First-principles data

Formula & Symmetry & Case & Theory & Remark & Result \\
\hline
ordered AlP$_{0.75}$As$_{0.25}$ & Cm & +1.2% equibiaxial strain in (001) & GW (G0W0@PBE) & - & calculated min. direct gap 2.413 eV \\
Ag$_{3}$In$_{3}$PbSb & Pm & - & PET-MAD-S 1.6 (machine-learned potential) & - & heat of formation 0.02 eV atom⁻¹ \\
SrSiP$_{2}$ & P3m1 & - & LDA & - & heat of formation -0.17 eV atom⁻¹ \\
wurtzite Si$_{0.5}$Ge$_{0.5}$ & P6$_{3}$mc & - & PBEsol & - & total energy with respect to the I$\bar{4}$m2 structure -197.5 meV atom⁻¹ \\
CoPd2Ni & Pmm2 & - & optB88-vdW & - & density of states within about 0.2 eV of the Fermi energy 1.052 states/eV per atom; mean carrier speed at the Fermi energy 2.981 10⁵ m/s; spin polarization P close to the Fermi level -73.95 %; highest spin moment of any atom 1.874 Bohr magnetons \\
WMoS4 & P-6m2 & +3% biaxial strain in the (0001) plane & GFN1-xTB (tight binding) & doubtful: it relaxed to a cell whose proportions differ from the given one's by over 8% & volume 18.2 Å3/atom \\
PbGe$_{4}$Se$_{3}$Te$_{2}$ & R3m & - & PBEsol & - & volume 24.8 Å3/atom \\
PbSnO2S & P4/mmm & - & RPBE & - & heat of formation -0.72 eV atom⁻¹ \\
ZrTi$_{2}$SnS$_{8}$ & - & 2D slab, biaxial in-plane strain ε = +1% & PBEsol & - & calculated band-gap energy 0.38 eV \\
Al$_{2}$SiO$_{5}$ & C2/c & - & PBE & doubtful: it includes the strain energy of another functional's geometry & total energy with respect to the P$\bar{1}$ structure 74.61 meV atom⁻¹ \\
MgGeN2 & P3m1 & -1% biaxial strain in the (0001) plane & MACE-MPA-0 (machine-learned potential) & - & total energy per atom referenced to zero strain 2.186 meV atom⁻¹; average of the two in-plane principal stresses (tension taken as positive) -2.848 GPa \\
chalcopyrite MgSiN$_{2}$ & - & under 5 GPa pressure & PBE & - & softest optical mode frequency at q = 0 (negative if unstable) 298.4 1/cm; average ε$_{∞}$ 4.409 \\